Calculated properties

In2O3 in the amorphous state, In atom (bonded to 5 O; 3.20 Å from the defect) (the higher in coupling of 2 such) at interstitial H (charge -1; as H on metal; nearest metals In at 1.8 Å, In at 2.0 Å, In at 3.1 Å, In at 3.2 Å and In at 3.2 Å) by r2SCAN (remark: such values missed their lab check, which had only other elements; a learned potential made the glass; usually not the lowest form at this charge) -> indium-115 quadrupolar coupling C_Q 121 MHz, EFG asymmetry parameter η 0.73
amorphous In-Ga-Zn-O (In:Ga:Zn = 2:1:1), In atom (bonded to 5 O; 3.07 Å from the defect) at an O vacancy holding one H (charge -1; as H on metal; the missing O was bonded to 1 In, 1 Ga and 1 Zn; nearest metals Ga at 1.5 Å, In at 1.8 Å, Zn at 2.1 Å, In at 3.6 Å and In at 3.6 Å) by r2SCAN (remark: such values missed their lab check, which had only other elements; a learned potential made the glass; it may ionize in a larger cell; metals trap two of the electrons, and in HSE06 such forms are almost never as stable as charge +1; the sign means little, as η is near 1) -> indium-115 quadrupolar coupling C_Q -143 MHz, EFG asymmetry parameter η 0.93